compound; symmetry; case; theory; remark; ¹⁷⁷Hf A-tensor eigenvalue of smallest magnitude [MHz]; ¹⁷⁷Hf HFC principal value A_ii (second largest in magnitude) [MHz]; ¹⁷⁷Hf A-tensor eigenvalue of largest magnitude [MHz]
m-hafnia; -; pair made of a scandium atom occupying a hafnium lattice site and the oxygen vacancy, charge 0, spin 1/2, on the O site with 3 Hf at a mean 2.08 Å, about C1 symmetry, nucleus: Hf with 6 O at 2.04 to 2.22 Å, 3.43 Å from the atom with the most spin; HSE06; "hardly checked against measurements for such a metal; the orbital term is left out, and may be large; the isotropic part lacks core polarization"; 71.4; 75.7; 103
HZO; Pc; pair made of an aluminum atom occupying a hafnium lattice site and a silicon atom occupying a hafnium lattice site, polar orthorhombic phase, Hf and Zr in alternate (001) planes, charge 0, spin 1/2, about C1 symmetry, nucleus: Hf with 7 O at 2.05 to 2.37 Å, 3.6 Å from the atom with the most spin; HSE06; "a lower, rearranged state exists; the isotropic part lacks core polarization"; -5.78; -7.92; -7.94
wurtzite aluminum nitride; P6₃mc; pair made of a germanium atom occupying an aluminum lattice site and a hafnium atom occupying an aluminum lattice site, charge +1, spin 1/2, about C1 symmetry, nucleus: Hf with 4 N at 2.02 to 2.08 Å, part of the defect, 2.89 Å from the atom with the most spin; HSE06; "this charge is never the stable one; the isotropic part lacks core polarization"; 35.2; 37.3; 92.1